Simulation summary

At the DFT-r2SCAN level, Ca-site Co in fluorite CaF2 (remark: this charge state isn't settled) shows a nearest-neighbour distance d_NN of Co (neighbour: F), charge +2 of 1.79 Å, a Δr(Co) from the lattice site, q = +2 of 0.45 Å, a nearest-neighbour distance d_NN of Co (neighbour: F), charge +1 of 1.90 Å, a Δr(Co) from the lattice site, q = +1 of 0.16 Å, a nearest-neighbour distance d_NN of Co (neighbour: F), charge -1 of 2.01 Å and a Δr(Co) from the lattice site, q = -1 of 0.90 Å.